{"compound": "C8H20AlNO", "space_group": "#2", "method": "r2SCAN+rVV10", "average QTAIM atomic volume of N [Å^3]": 10.7, "average QTAIM atomic volume of H [Å^3]": 7.0, "average QTAIM atomic volume of Al [Å^3]": 4.7, "average QTAIM atomic volume of C [Å^3]": 10.3, "average QTAIM atomic volume of O [Å^3]": 12.9}
{"compound": "Zr4Te5Se", "space_group": "#12", "method": "r2SCAN+rVV10", "average QTAIM atomic volume of Zr [Å^3]": 15.3, "average QTAIM atomic volume of Te [Å^3]": 37.0, "average QTAIM atomic volume of Se [Å^3]": 25.6}
{"compound": "C8H11N3O4", "space_group": "#4", "method": "r2SCAN+rVV10", "average QTAIM atomic volume of C [Å^3]": 8.2, "average QTAIM atomic volume of H [Å^3]": 3.9, "average QTAIM atomic volume of O [Å^3]": 16.4, "average QTAIM atomic volume of N [Å^3]": 15.2}
{"compound": "CaGa3CmO7", "space_group": "#4", "method": "DFT (r2SCAN)", "average QTAIM atomic volume of Ca [Å^3]": 13.0, "average QTAIM atomic volume of Ga [Å^3]": 8.8, "average Bader volume of Cm [Å^3]": 17.5, "average QTAIM atomic volume of O [Å^3]": 15.1}